DFT results

Task: estimate the ωB97M-V/SMD//B3LYP-D4 result for the first transition state in the aqueous oxidation of the Si-Si bond of SiH(OH)-SiH2 in the ring SiH(OH)(SiH2)4 (a cluster model of amorphous silicon) by peracetic acid (3 further explicit waters, etchant at 1 mol/L, multistep oxidation; at this point: Si-O forms).
Answer: WBI of the Si–Si bond to the leaving group 0.94, intrinsic atomic orbital partial charge on the central silicon atom 0.73 e, q_IAO(leaving Si) 0.18 e and Wiberg bond order of the Si–O bond being formed 0.23

Q: What does ωB97M-V/SMD//B3LYP-D4 give for the intermediate in the aqueous cleavage of the Si-Si bond of SiH2(OH)-SiH2CH3 (a cluster model of carbon-doped silicon) by HF2⁻ (3 further explicit waters, etchant at 1 mol/L, associative path; at this point: adduct)?
A: The WBI of the Si–Si bond to the leaving group is 0.95, the intrinsic atomic orbital partial charge on the central silicon atom is 0.88 e, the q_IAO(leaving Si) is 0.56 e and the Si-F WBO (newly formed bond) is 0.35.

Q: What does ωB97M-V/SMD//B3LYP-D4 give for the first transition state in the aqueous cleavage of the Si-Si bond of Si(SiH3)2(OH)-SiH3 (a cluster model of silicon) by HF2⁻ (1 further explicit water, etchant at 1 mol/L, associative path; at this point: Si-F forms)?
A: The WBI of the Si–Si bond to the leaving group is 0.94, the intrinsic atomic orbital partial charge on the central silicon atom is 0.67 e, the q_IAO(leaving Si) is 0.33 e and the Wiberg bond order of the Si–F bond being formed is 0.20.

Q: What does ωB97M-V/SMD//B3LYP-D4 give for the first intermediate in the aqueous cleavage of the Si-Si bond of SiH2(OH)-SiH2SiH3 (a cluster model of silicon) by HF (3 further explicit waters, etchant at 1 mol/L, associative path; at this point: adduct)?
A: The WBI of the Si–Si bond to the leaving group is 0.92, the intrinsic atomic orbital partial charge on the central silicon atom is 0.97 e, the q_IAO(leaving Si) is 0.12 e and the Si-F WBO (newly formed bond) is 0.35.

Q: What does ωB97M-V/SMD//B3LYP-D4 give for the first intermediate in the aqueous cleavage of the Si-Si bond of SiH2(OH)-SiH(SiH3)2 (a cluster model of silicon) by F⁻ (3 further explicit waters, etchant at 1 mol/L, associative path; at this point: adduct)?
A: The WBI of the Si–Si bond to the leaving group is 0.91, the intrinsic atomic orbital partial charge on the central silicon atom is 0.96 e, the q_IAO(leaving Si) is -0.06 e and the Si-F WBO (newly formed bond) is 0.40.

Task: estimate the ωB97M-V/SMD//B3LYP-D4 result for the transition state in the aqueous oxidation of the Si-Si bond of SiH(SiH3)2-SiH3 (a cluster model of silicon) by Cl2 (3 further explicit waters, etchant at 1 mol/L, one-step oxidation; at this point: Si-Cl forms, Si-O forms, Si-Si breaks, Cl-Cl breaks and H transfer).
Answer: WBI of the Si–Si bond to the leaving group 0.82, intrinsic atomic orbital partial charge on the central silicon atom -0.08 e, q_IAO(leaving Si) 0.51 e and Wiberg bond order of the Si–Cl bond being formed 0.17

Task: estimate the ωB97M-V/SMD//B3LYP-D4 result for the first transition state in the aqueous oxidation of the Si-Si bond of Si(SiH3)(OH)F-SiH3 (a cluster model of silicon) by H2O2 (3 further explicit waters, etchant at 1 mol/L, multistep oxidation; at this point: Si-O forms and H transfer).
Answer: WBI of the Si–Si bond to the leaving group 0.91, intrinsic atomic orbital partial charge on the central silicon atom 1.10 e, q_IAO(leaving Si) 0.32 e and Wiberg bond order of the Si–O bond being formed 0.35

Task: estimate the ωB97M-V/SMD//B3LYP-D4 result for the transition state in the aqueous oxidation of the Si-Si bond of SiH2(SiH3)-SiH3 (a cluster model of silicon) by Cl2 (3 further explicit waters, etchant at 1 mol/L, one-step oxidation; at this point: Si-O forms, Si-Cl forms, Si-Si breaks, Cl-Cl breaks and 2 H transfers).
Answer: WBI of the Si–Si bond to the leaving group 0.75, intrinsic atomic orbital partial charge on the central silicon atom 0.31 e, q_IAO(leaving Si) 0.35 e and Wiberg bond order of the Si–O bond being formed 0.08